Simulation summary

harmonic transition-state theory on r2SCAN+rVV10//rev-vdW-DF2 run on reaction Ir(EtCp)(cod)* + H* → Ir(cod)* + EtCpH* on Ir(211) precovered with 5.5 H per nm², 1.82 nm² cell, EtCpH: 1-ethylcyclopentadiene, cod: 1,5-cyclooctadiene (remark: the same calculation in rev-vdW-DF2 missed its lab check on clean surfaces' barriers; an adsorbate's ring lies on the surface, and has nearly left its metal; the barrier may be far too high, as the path may not begin at the reactant's lowest pose; the barrier may be too low, as DFT didn't follow the whole path; only an estimate, as no saddle converged; may be too fast, as any rise to the separated fragments isn't counted) finished: log10(k_f/s⁻¹) at 200 °C, per site at unit coverages = -16.3, log10(k_f/s⁻¹) at 300 °C, per site at unit coverages = -10.7, log10(k_f/s⁻¹) at 400 °C, per site at unit coverages = -6.7
RPBE//r2SCAN+rVV10 run on amorphous SiO2 with 4.1 F per nm², ligand transfer F* + SiCl3(CH3) → Cl* + SiFCl2(CH3), which hands Cl to a top Si atom (originally bonded to 3 O and 1 F), 1.45 nm² cell (remark: not checked against measurements; one patch of a glass that a learned potential made; the surface is metastable, as it has a lower form) finished: E_ads of the reactant prior to reaction (more negative = stronger binding) = 0.35 eV, reaction energy at infinite separation of both reactants and products = 0.08 eV, ΔE from separated reactants to adsorbed products, prior to desorption = 1.64 eV, desorption energy of the volatile product = -1.57 eV
PBEsol on r2SCAN+rVV10 geometries run on polar Pca2_1 HfO2(111) slab between the (0001) faces of two ruthenium electrodes shorted together, 6 cation planes thick, hcp Ru strained to fit the film, abrupt single-domain model, polarization counted from cubic fluorite, with 1/2 O removed and 1/2 N added for each outermost cation at its top interface, polarized away from the top interface (remark: not checked against measurements; includes any change in the interface's reconstruction) finished: energy change from the stoichiometric interface (relative to O2 and N2 at 0 K, uncorrected) = 2.06 eV per O replaced
DFT-HSE06 run on an O vacancy near the interface of SiO2 on Si(001) (model 3), 0.9 Å into the Si from interface 1, total charge 0, reaction: Si-Si + H2O → Si-OH + H-Si (remark: one path at one site in one model; the bonds that change differ from those named; not checked against measurements) finished: reverse activation energy = 1.40 eV
a collision-limit estimate on PBE0-D3(BJ) with Lindemann falloff run on the gas-phase reaction CH2CCHNCH2 → CH2NCHCCH + H (remark: not checked against measurements) finished: log10 of the upper-bound rate coefficient in s⁻¹ (300 °C, 100 Pa N2 buffer gas) = -14.2
ωB97M-V//ωB97X-D3(BJ) run on the gas-phase protolysis Rh(EtCp)(CO)2 + CH3OH → Rh(CH3O)(CO)2 + EtCpH, EtCpH: 1-ethylcyclopentadiene (remark: this method missed its lab check on activation energies; the saddle lies below the separated products) finished: ΔH‡ (298 K, singlet path, vs. separated reactants) = 102.2 kJ/mol
RPBE//r2SCAN+rVV10 run on amorphous Si2N2O with 1.7 NH2, 3.4 OH and 3.4 NH per nm², etch step (*O)2Si(OH)2 + H2O(g) + H2O(g) → (*O)Si(OH)3 + *OH + H2O(g) (H2O breaking the Si-O back bond, with a second H2O as the proton's relay; once the site has reacted with 1 H2O), at the Si that starts bonded to O at 1.61, O at 1.62, O at 1.64 and O at 1.65 Å, whose 1.65 Å bond breaks, 1.18 nm² cell (remark: not checked against measurements; a better way to the gas may need less; its edge-sharing tetrahedra may be unusually reactive; one patch of a glass that a learned potential made; one site of one small amorphous model; the reference surface relaxed to a lower form; the surface is metastable, as it has a lower form) finished: desorption energy E_des of the volatile product = 0.07 eV
r2SCAN+rVV10 run on bare Cu(111), reaction SiH2* → SiH* + H* (further dissociation; following SiH4 → SiH3* + H* and then SiH3* → SiH2* + H*; the grafted Si is bonded to three Cu of the surface), 0.88 nm² cell finished: R(Si-H) in the transition-state geometry, bond broken = 2.02 Å, lower bound on ν_imag at the transition state = 416 cm⁻¹
r2SCAN+rVV10 run on low-k organosilicate glass (SiCOH) with a 1:1 CH3:Si ratio (Si22C22O33H66 supercell), reaction Si-O + H2S → Si-SH + H-O of one molecule with one Si-O bond, at one 1.65 Å bond picked for a low product, with the attacked Si bonded to 3 O and 1 C, and the leaving O to 2 Si at an angle of 128° to the bond (remark: the glass is a bond-switching model) finished: calculated band gap E_g at Γ of the pristine host (no molecule present) = 5.89 eV, calculated E_g(Γ) of the cell in the reactant complex = 5.08 eV, calculated transition-state band gap at Γ = 4.63 eV, calculated HOMO–LUMO gap of the product cell at Γ = 5.53 eV
r2SCAN on HSE06 geometries run on zircon-type HfSiO4, P–vacancy defect pair (PSi–VSi), charge 0, spin 1/2, about C1 symmetry, nucleus: O with 1 O at 1.31 Å and 2 Hf at 2.18 to 2.29 Å, 1.31 Å from the atom with the most spin finished: e²qQ/h for ¹⁷O = -13.9 MHz, N↑ − N↓ in the atom's Voronoi cell = 0.267 electrons
rev-vdW-DF2 run on Si2H6 on N(CH3)2/Mo(321) at a precoverage of 3.6 N(CH3)2/nm², 1.11 nm² cell (remark: an adsorbed state may be short-lived; only a state on top of the layer, and a chemisorbed one may have been missed; it may split as it lands) finished: maximum Si–H bond distance in the adsorbate = 1.50 Å, intramolecular Si–Si bond length of the adsorbed species = 2.35 Å
DFT-r2SCAN run on zinc-blende AlAs in F-43m, Be–O defect pair (BeAl–OAs), charge 0, C3v symmetry, local vibrational mode: the 6th highest of 7, in a phonon gap finished: KE(defect Be)/KE(mode) = 0.02, tilt of the defect O atom's oscillation direction away from ⟨111⟩ = 1 degrees
DFT-r2SCAN run on amorphous In-Ga-Zn oxide (In:Ga:Zn = 2:3:1), Ga atom (bonded to 5 O; 2.87 Å from the defect) at interstitial H (charge +1; as a hydroxyl; nearest metals Ga at 2.5 Å, In at 2.6 Å, Ga at 2.7 Å, In at 2.9 Å and Ga at 2.9 Å) (remark: not checked against measurements; a learned potential made the glass; without the cell's charged background, about 0.2 eV higher per unit of positive charge; with the core hole its sign may differ) finished: Ga 1s XPS binding energy shift (initial-state approximation) referenced to the mean of all Ga sites in the defect-free film = 0.37 eV, Ga 1s BE shift (initial state only, same atom, defective minus pristine) = 0.14 eV
r2SCAN+rVV10 on rev-vdW-DF2 geometries run on pristine (100) face of TiN, ordered monolayer of the phosphonic acid C7H9O3P (R-PO(OH)2 → RPO3H* + ½ H2, R = benzyl) (remark: not checked against measurements; a small difference, which magnifies errors) finished: reaction energy per additional molecule as coverage goes from 3.20 to 3.74 nm⁻² (negative if favourable) = -4.5 eV, reaction energy per additional molecule as coverage goes from 3.74 to 4.48 nm⁻² (negative if favourable) = -3.3 eV
HISS run on near-interface V_O, amorphous Al2O3 on 1L WSe2, 2.1 Å into the amorphous Al2O3 from interface 2, at a site bonded to 3 Al (remark: one site in one model; not converged with the cell's size; a lower structure may be missing; the same calculation in HSE06 missed its lab check) finished: +2/0 transition energy above the valence-band top of single-layer WSe2 = 0.29 eV
optB88-vdW//rev-vdW-DF2 run on splitting of surface-bound SiH3Cl into adsorbed SiH3 and one chlorine adatom on the silicon-terminated (110) face of Mo3Si precovered with 7.4 bromine atoms per square nanometer, 1.35 nm² cell (remark: not checked against measurements; the layer rearranges into a higher form than its reference, and a lower one may exist; an adsorbed state may be short-lived) finished: ΔE of reaction with adsorbates at infinite separation = 1.36 eV